{"compound": "monoclinic AlFe6Ga2", "space_group": "C2/m", "method": "r2SCAN", "E_f [eV per atom]": -0.12}